1. AgAl₄ (space group Immm): r²SCAN plasma energy ħω_p 9.69 eV, √⟨v_F²⟩ 13.3 ×10⁵ m/s, ρ·λ 7.21 ×10⁻¹⁶ Ω m², minimum plasma frequency 8.79 eV, Drude plasma energy (maximum over directions) 10.53 eV, electrical resistivity times electron mean free path (ρ·λ) for transport along the best axis 6.08 ×10⁻¹⁶ Ω m²
2. Y₃Sc₂ (space group C2/c): r²SCAN plasma energy ħω_p 2.46 eV, √⟨v_F²⟩ 2.71 ×10⁵ m/s, ρ·λ 23.7 ×10⁻¹⁶ Ω m², minimum plasma frequency 2.17 eV, Drude plasma energy (maximum over directions) 2.95 eV, electrical resistivity times electron mean free path (ρ·λ) for transport along the best axis 16.9 ×10⁻¹⁶ Ω m²
3. Zr₃Ru₂Si₄ (space group C2/m): r²SCAN plasma energy ħω_p 3.03 eV, √⟨v_F²⟩ 3.70 ×10⁵ m/s, ρ·λ 21.2 ×10⁻¹⁶ Ω m², minimum plasma frequency 2.06 eV, Drude plasma energy (maximum over directions) 3.62 eV, electrical resistivity times electron mean free path (ρ·λ) for transport along the best axis 16.0 ×10⁻¹⁶ Ω m²
4. HfTaNi₆ (space group P6̄m2): r²SCAN plasma energy ħω_p 3.15 eV, √⟨v_F²⟩ 3.47 ×10⁵ m/s, ρ·λ 19.0 ×10⁻¹⁶ Ω m², minimum plasma frequency 2.58 eV, Drude plasma energy (maximum over directions) 4.05 eV, electrical resistivity times electron mean free path (ρ·λ) for transport along the best axis 9.87 ×10⁻¹⁶ Ω m²